{"compound": "HfMoV2O8", "space_group": "No. 3", "method": "CHGNet 0.3.0 (machine-learned potential)", "lowest ω_opt(Γ) (< 0 if imaginary) [cm^-1]": -181.3}
{"compound": "CsCu2I3", "space_group": "No. 63", "method": "WC", "lowest ω_opt(Γ) (< 0 if imaginary) [cm^-1]": -34.45}
{"compound": "AuInGa4Se8", "space_group": "No. 216", "system": "in the unit cell of AuInCr4Se8", "method": "PBEsol", "mean distance to the closest neighbouring atom [Å]": 2.502, "⟨dNN⟩ (Ga site, 6-fold coordination) [Å]": 2.544}
{"compound": "Ti3NbCo12", "space_group": "No. 65", "system": "(010) in-plane biaxial strain of -2.25%", "method": "TPSS", "average DOS within approximately ±0.4 eV of the Fermi level [states/eV per atom]": 1.113, "E_strained − E_unstrained [meV atom⁻¹]": 19.53, "half-trace of the in-plane stress tensor (compression negative) [GPa]": -12.32}
{"compound": "Nb8As3P5", "space_group": "Cm", "system": "+3% biaxial strain in the (001) plane, other dimensions held", "method": "PBEsol", "E_strained − E_unstrained [meV atom⁻¹]": 36.22, "half-trace of the in-plane stress tensor (compression negative) [GPa]": 11.21}
{"compound": "TiSiO4", "space_group": "No. 5", "system": "(001) in-plane biaxial strain of +1.5%", "method": "RPBE", "calculated lowest direct band-gap energy E_dir [eV]": 3.786}
{"compound": "PbCl2", "system": "2D sheet, εxx = +1%, other strain components zero, x ∥ shortest lattice vector", "method": "PBEsol", "mean distance to the closest neighbouring atom [Å]": 2.894, "geometric thickness (center to center of the outermost atoms) [Å]": 2.965, "shortest Cl nearest-neighbour distance [Å]": 2.894, "maximum first-shell Cl–neighbour separation r_max [Å]": 2.898}
{"compound": "YAlO3", "space_group": "R-3c", "system": "at 2.5 GPa", "method": "PBEsol", "calculated lowest direct band-gap energy E_dir [eV]": 5.116}